Co replacing Zn at the coherent twin interface with (111) twin plane in ZnSe (space group F4̄3m) (rotation-type twin, total supercell charge 0) was studied in DFT (r2SCAN), where its cobalt Bader net charge at the nearest site to the fault plane equals 0.84 e, its nearest-neighbour distance of Co at the site closest to the fault plane equals 2.422 Å, its Q_Bader(Co), far from the fault equals 0.84 e, its shortest interatomic distance to Co at a site far from the fault equals 2.421 Å and its relaxation volume Ω_rel in the bulk-like region distant from the fault equals -2.2 Å³.
AbA/CaC/AbA-stacked 3-layer WSe₂ (anions in capital letters, lowest plane first, gate-doped equally from both sides, carrier distribution at 300 K, atoms not allowed to move) was studied in r2SCAN+rVV10 (remark: not checked against measurements), where its fractional carrier population of layer 1 from the bottom at a p-type doping of 0.3×10¹³ cm⁻² equals 0.22, its fractional carrier population of layer 2 from the bottom at a p-type doping of 0.3×10¹³ cm⁻² equals 0.55, its fractional carrier population of layer 3 from the bottom at a p-type doping of 0.3×10¹³ cm⁻² equals 0.22, its fraction of the doped electrons in layer 1 from the bottom at n = 0.3×10¹³ cm⁻² equals 0.23, its fraction of the doped electrons in layer 2 from the bottom at n = 0.3×10¹³ cm⁻² equals 0.54 and its fraction of the doped electrons in layer 3 from the bottom at n = 0.3×10¹³ cm⁻² equals 0.23.
The yttrium vacancy in cubic Y₂O₃ (space group Ia3̄) (charge -2, spin 1/2, on the Y site with 6 O at a mean 2.28 Å, about C1 symmetry, nucleus: Y with 6 O at 2.23 to 2.32 Å, 2.3 Å from the atom with the most spin) was studied in r2SCAN on HSE06 geometries (remark: this charge is never the stable one), where its spin density integrated over the atom's Voronoi cell equals -0.008 electrons.
the gas-phase reaction BiI3 + H2O → BiI2(OH) + HI was studied in transition-state theory on PBE0-D3(BJ)//ωB97M-V (remark: not checked against measurements; the saddle lies below the separated products; the barrier from the reactants' complex may be much higher), where its log10 of the effective first-order rate constant in s⁻¹ for 100 Pa of coreactant at 200 °C equals -5.6, its log10 of the effective first-order rate constant in s⁻¹ for 100 Pa of coreactant at 300 °C equals -4.1 and its log10 of the effective first-order rate constant in s⁻¹ for 100 Pa of coreactant at 400 °C equals -3.0.
A fluorine substitutional on oxygen next to a boron substitutional on silicon in hafnon (HfSiO₄) (charge 0, Cs symmetry, local vibrational mode: the highest of 3) was studied in PBEsol at r2SCAN's lattice (remark: its lab check passed, but had no case like this), where its harmonic frequency equals 1200 cm⁻¹.
the elementary step Ru(C₂H₅)F₄* + * → Ru(C₂H₄)F₄* + H* on RuAl(100) with Al termination was studied in harmonic transition-state theory on optB88-vdW//rev-vdW-DF2 (remark: the same calculation in rev-vdW-DF2 missed its lab check on barriers), where its log10 of the forward rate constant in s⁻¹ at 200 °C equals -10.8, its log10 of the forward rate constant in s⁻¹ at 300 °C equals -6.9, its log10 of the forward rate constant in s⁻¹ at 400 °C equals -4.1 and its 300 °C reverse rate constant per site at unit coverages, log10(k/s⁻¹) equals -7.9.
Silicon atoms randomly occupying ruthenium lattice sites in RuSi (space group Pm3̄m) (Ru-site fraction 6%, overall site fraction 2.8/100) was studied in DFT (PBEsol), where its RMS atomic displacement from lattice sites equals 0.09 Å and its largest principal strain against the perfect crystal at equal volume (in any cell, uncertain by up to 2 points) equals 0.2 %.
An O atom (neighbours Zn at 2.00 Å (which has 4 O), In at 2.13 Å (5 O), Zn at 2.14 Å (4 O), Zn at 2.14 Å (5 O); 2.81 Å from the defect) at an O vacancy holding one H (charge +1; as H on metal; the missing O was bonded to 2 In and 1 Zn; nearest metals Zn at 1.8 Å, In at 2.0 Å, In at 2.3 Å, In at 3.3 Å and Zn at 3.5 Å) in amorphous mixed oxide of indium, gallium and zinc in the atomic proportions 2:1:3 was studied in LAK ΔSCF on r2SCAN geometries (remark: not checked against measurements; a learned potential made the glass; without the cell's charged background, about 0.2 eV higher per unit of positive charge), where its ΔEB(O 1s) with respect to the pristine-film O average equals -0.25 eV.
YNi2Si2 (space group I4/mmm) (averaged over orientations, single crystal with fully diffuse surfaces) was studied in RPBE + a Boltzmann size-effect model (remark: not checked against measurements; its bulk resistivity comes from a calculation that missed its lab check), where its square-wire resistivity at 295 K and 5 nm linewidth equals 41.1 μΩ·cm, its square-wire resistivity at 295 K and 10 nm linewidth equals 29.8 μΩ·cm, its square-wire resistivity at 295 K and 20 nm linewidth equals 24.0 μΩ·cm and its square-wire resistivity at 295 K and 50 nm linewidth equals 20.7 μΩ·cm.
C₂H₄(ads) → CH₂CH(ads) + H(ads) on the Pt(111) surface was studied in RPBE//rev-vdW-DF2, where its activation barrier relative to the adsorbed reactant equals 0.86 eV and its Ea,app (from the gas-phase reactant) equals 0.15 eV.
Within transition-state theory on optB88-vdW//r2SCAN+rVV10, diethyl disulfide adsorbed on clean (110) facet of Mo (supercell area 1.12 nm², p_gas = 10 Pa) (remark: not checked against measurements) is found to have a common logarithm of the fraction of sites occupied by the intact molecule at equilibrium at 250 °C, disregarding reactions of 0.0.
One NH3 molecule in amorphous SiO₂ (densified) (TS geometry at one supercell's bottleneck, ringed by 11 Si and 11 O atoms and centred 2.13 Å from the nearest atom of the empty host, with a closest H–O contact of 1.93 Å) was studied in r2SCAN+rVV10 (remark: the glass is a bond-switching model; a lower path may be missing), where its highest harmonic frequency from the guest-only partial Hessian equals 3640 cm⁻¹, its 2nd highest harmonic vibrational wavenumber of the guest in the rigid glass equals 3600 cm⁻¹, its 3rd highest harmonic eigenfrequency of the guest with the glass immobilised equals 3480 cm⁻¹, its guest harm. vib. freq. (4th highest, glass fixed) equals 1650 cm⁻¹, its guest harm. vib. freq. (5th highest, glass fixed) equals 1640 cm⁻¹ and its guest harm. vib. freq. (6th highest, glass fixed) equals 1080 cm⁻¹.
CH₄(ads) → CH₃(ads) + H(ads) on the Ru(101̄5) surface was studied in r2SCAN+rVV10//rev-vdW-DF2 (remark: not checked against measurements), where its reaction energy for separately adsorbed reactants and products equals -0.58 eV.
NH-covered Co/Si-terminated CoSi(100) (lateral cell area: 1.17 nm²) was studied in r2SCAN+rVV10//rev-vdW-DF2 (remark: not checked against measurements; the surface itself rearranges; at best metastable in rev-vdW-DF2; the energy of spin polarization is rev-vdW-DF2's; the slab's lower magnetic state isn't used), where its mean reaction energy per adsorbate for forming the adlayer from NH₃(g) and H₂(g), at 16.2 nm⁻² equals 0.45 eV.
a vacant O site near the interface of orthorhombic-phase Hf₀.₅Zr₀.₅O₂(100) on amorphous SiO₂ (distance to interface 1 = 1.9 Å, in a-SiO₂, Si coordination number 2) was studied in hybrid DFT (HSE06) (remark: one site in one model; a metastable level; this method missed its lab check; includes rebonding), where its vertical level above valence band of orthorhombic Hf0.5Zr0.5O2 (charge +1 to 0) equals 4.86 eV, its E_rel (q: +1 → 0, after the vertical transition) equals 3.70 eV and its ΔQ (+1/0) equals 14.8 amu^½ Å.
gaseous La(NH2) (name: amidolanthanum) was studied in binary-encounter-Bethe (BEB) theory on Hartree-Fock orbitals with an ωB97M-V threshold (remark: not checked against measurements; its ionization threshold is unsure; Hartree-Fock's electronic state may differ from DFT's), where its electron-impact total ionization cross section (TICS) at 50 eV equals 11.0 Å², its electron-impact total ionization cross section (TICS) at 70 eV equals 10.5 Å², its electron-impact total ionization cross section (TICS) at 100 eV equals 9.44 Å², its electron-impact total ionization cross section (TICS) at 200 eV equals 6.86 Å², its electron-impact total ionization cross section (TICS) at 500 eV equals 3.81 Å² and its electron-impact total ionization cross section (TICS) at 1000 eV equals 2.26 Å².